Simulation summary

gaseous B(OH), name: hydroxoboron
functional: ωB97X-D3(BJ)
Hirshfeld charge on B: 0.00 e
Hirshfeld charge on the OH ligand: 0.00 e

intermediate complex in the ligand exchange TiI4 + AlCl3 → TiClI3 + AlCl2I in the gas phase, singlet state, old and new bonds both present
functional: ωB97X-D3(BJ)
S − S(separated reactants) at 298 K and 1 bar: -153.3 J/(mol K)
net Hirshfeld charge on the first reactant moiety: 0.14 e